Pt [Fm-3m], interstitial B at the 1/2⟨110⟩ 60° dislocation, Burgers vector 1/2⟨110⟩, line along ⟨110⟩, glide plane (111), one defect per 8.3 Å of line by PBEsol → distance from B to its nearest atom (in the bulk) 2.07 Å, Löwdin charge of B (in the bulk) -0.81 e
CF3 adsorbate on a bare m-ZrO2(-111) slab, coverage 0.75 × 10¹⁴ cm⁻², molecular state by r2SCAN+rVV10 (remark: at best metastable, as a reacted form is lower in r2SCAN+rVV10) → net Bader charge on the adsorbate 0.51 e, vacuum level shift on adsorption 0.12 eV, magnitude of the adsorbate's Hirshfeld spin moment 0.00 μB